Simulation summary

| crystal | symmetry | method | average volume per atom [Å³/atom] |
|---|---|---|---|
| triclinic Sn<sub>2</sub>Zn<sub>2</sub>PAs<sub>3</sub> | P1 | DFT (PBEsol) | 24.3 |